optB86b-vdW predicts that rhombohedral Cr2Se3 (R-3) (-1% biaxial strain in the (0001) plane) has a magnetic moment per atom of 1.2 Bohr magnetons per atom.